Computed values

r2SCAN meta-GGA predicts that an O atom (bonded to 4 In at 2.03 to 2.50 Å) in In-Ga-Zn oxide (amorphous, 10:1:1 metal atomic ratio) (sample 6, generated by quenching, no defect introduced) (remark: such values missed their lab check; a learned potential made the glass) has a ¹⁷O quadrupolar coupling constant C_Q of -2.89 MHz and a ηQ of 0.52.
TASK on r2SCAN geometries predicts that GaN (space group P6_3mc) doped with 6.1×10²⁰ cm⁻³ of Y replacing 1.39% of the Ga atoms (periodic charge-neutral doping, pristine r2SCAN lattice constants, SOC not included) (remark: the same calculation in HSE06 missed its lab check) has a calculated doping-induced band gap change between the host-like band edges of 0.049 eV.
HISS gives Ni on Y's site in cubic Y2O3 (space group Ia-3) (on the Y site with 6 O neighbours at a mean 2.28 Å, net spin 0 μB at charge +1 and 1 μB at charge 0) (remark: a lower electronic state was found; the host also self-traps holes; such values missed their lab check) a vertical absorption energy for exciting a valence band electron to the defect at charge +1 of 2.78 eV.
RPBE at r2SCAN's lattice gives a defect pair of substitutional F on the O site and substitutional B on the Mg site in periclase (MgO) (charge +2, Cs symmetry, local vibrational mode: the 2nd highest of 4) (remark: its lab check passed, but had no case like this) a harmonic frequency of 1123 cm-1.
r2SCAN molecular dynamics predicts that the recoil ejection of AlF from the surface of F/Al(111) at a coverage of 3.6 atoms/nm² (outward-normal kick to the whole AlF group, 3 Al-Al and 2 Al-F bonds to the surface, Al 1.57 Å below the highest atom, 0.83 nm² cell, 0 K, one trajectory, 5.645 eV recoil) has a height gain of the AlF after 12.34 fs of 0.58 Å, a height gain of the AlF after 24.54 fs of 1.05 Å, a height gain of the AlF after 40.47 fs of 1.52 Å, a height gain of the AlF after 69.89 fs of 2.03 Å, a height gain of the AlF after 112.39 fs of 2.52 Å and a height gain of the AlF after 167.96 fs of 3.02 Å.
HSE06 on r2SCAN+rVV10 geometries predicts that polar orthorhombic (Pca21) ZrO2 with Ga on 6.25% of the cation sites and compensating vacancies on 1.56% of the O sites ((111) film at 0% biaxial strain, one quasi-random Zr30Ga2O63 cell, uniform polarization reversal with oxygen crossing the cation planes, through Pbcm) has a calculated band gap Eg (at the transition state) of 4.96 eV.
DFT (PBEsol) predicts that the band of the skeletal bend at C bonded to two C, Mo and N (mixed with the skeletal bend at CH bonded to two C and two Mo; the 2nd highest in wavenumber of 3 such; one mode per cell) at the reacting site after the step aniline → NHPh* + H* (aniline dissociates at a bond to H) on pristine Mo(110) slab (computational cell 1.1 nm² in area) (remark: such values missed their lab check in r2SCAN+rVV10; the product may have lower forms) has a harmonic vibrational frequency of 576 cm-1.
transition-state theory with Eckart tunneling on CCSD(T)//ωB97X-D3(BJ) predicts that BBr3 + BCl3 → BBr2Cl + BBrCl2 (gas-phase ligand exchange) (remark: not checked against measurements; its basis overbinds saddles with such heavy atoms, so the barrier is probably too low) has a log10 of the high-pressure-limit rate constant (cm³ molecule⁻¹ s⁻¹) at 100 °C of -23.8, a log10 of the high-pressure-limit rate constant (cm³ molecule⁻¹ s⁻¹) at 200 °C of -21.8, a log10 of the high-pressure-limit rate constant (cm³ molecule⁻¹ s⁻¹) at 300 °C of -20.5 and a log10 of the high-pressure-limit rate constant (cm³ molecule⁻¹ s⁻¹) at 400 °C of -19.6.
HSE06 hybrid DFT predicts that Au on Si's site in Si2CN4 (space group Aea2) (remark: this charge state isn't settled) has an Au–C nearest-neighbour bond length for charge +2 of 1.97 Å, a gold displacement from the lattice site in the +2 charge state of 1.11 Å, an Au–C nearest-neighbour bond length for charge +1 of 1.88 Å, a gold displacement from the lattice site in the +1 charge state of 1.26 Å, an Au–N nearest-neighbour bond length for charge 0 of 1.99 Å and a gold displacement from the lattice site in the 0 charge state of 0.55 Å.
ωB97M-V/C-PCM//B3LYP-D4 predicts that the GeH2(OH)-SiH3 + OH⁻ + N(CH3)4⁺ reaction (aqueous, Ge-Si cleavage, SiGe cluster model) (associative reaction path, 1 M etchant as a preformed complex, 3 added explicit waters) (remark: this method missed its lab check; the change with temperature is unreliable; ωB97M-V's barriers for Ge and SiGe are far above those from measured etch rates) has a log₁₀(k_TST/s⁻¹) per bond (80 °C, [preassociated etchant] = 1 M) of 0.2.
r2SCAN+rVV10 predicts that the reaction Ga(CH3)3(g) → Ga(CH3)2* + CH3* (dissociative adsorption; Ga(CH3)2 goes to the N atom and CH3 to the In atom) at two bonded surface atoms (bare In and bare N) on adsorbate-free GaN(10-10) (slab model with a 1.32 nm² lateral cell) has a zero-point correction to E_ads before reaction of 0.05 eV and a ZPE(product) − ZPE(separated reactants) of 0.07 eV.
r2SCAN meta-GGA gives NiSi2(111) (Si-terminated)/3C-SiC(111) (Si-terminated) CSL interface with S in place of Ni (on the highest-compression Ni site, 1 solute per 1.13 nm², 9:13 surface-cell ratio, 13.9° in-plane rotation, SiC under 2.9% and 2.9% strain) (remark: not checked against measurements; an idealized interface, with no sites tried inside the SiC) an energy change on moving the solute from a substitutional site in bulk NiSi2 to the segregation site of -1.14 eV.
LDA on r2SCAN+rVV10 geometries gives a wurtzite-phase Al0.67Sc0.33N(0001) layer between two molybdenum (110) contacts held at the same potential (8 cation planes thick, ordered alloy with zigzag chains of the rarer cation, bcc Mo strained to fit the film, abrupt single-domain model, with 1/3 N removed for each outermost cation at its top interface, polarized away from the top interface) (remark: not checked against measurements) an out-of-plane internal field E_int in the film (positive if parallel to the polarization) of 3.2 MV/cm.
PBEsol on HSE06 geometries predicts that Be on Al's site next to C on N's site in wurtzite AlN (space group P63mc) (charge -1, spin 1/2, about C3v symmetry) has a net spin magnetization summed over all Al sites of 0.08 electrons, a net spin magnetization summed over all Be sites of 0.09 electrons, a net spin magnetization summed over all C sites of 0.59 electrons and a net spin magnetization summed over all N sites of 0.24 electrons.
HSE06 hybrid DFT gives a defect pair of substitutional Y on the Zr site and substitutional Ge on the Zr site in m-ZrO2 (charge 0, spin 1/2, about C1 symmetry, nucleus: Ge with 6 O at 1.86 to 2.02 Å, part of the defect, 2.87 Å from the atom with the most spin) (remark: a lower, rearranged state exists) a CQ(⁷³Ge) of -4.38 MHz, a quadrupolar asymmetry parameter ηQ of 0.81, a N↑ − N↓ in the atom's Voronoi cell of -0.005 electrons, a s-orbital spin population in the atom's PAW sphere of -0.002 electrons, a net p-electron spin within the atom's projector augmented-wave sphere of -0.004 electrons and a d-projected spin magnetization within the atom's PAW sphere of -0.001 electrons.
optB88-vdW//rev-vdW-DF2 gives the reaction Ru(acac)3* → Ru(CH3C(O)CC(CH3)O)(acac)2* + H* on Al-terminated RuAl(100) precovered with 2.5 CH3 per nm² (1.61 nm² cell, acac: acetylacetonate) (remark: the same calculation in rev-vdW-DF2 missed its lab check on clean surfaces' barriers) an energy barrier for the surface reaction from the adsorbed initial state of 2.20 eV and a ΔEa,app (covered − clean), with gas-phase reference states of -0.09 eV.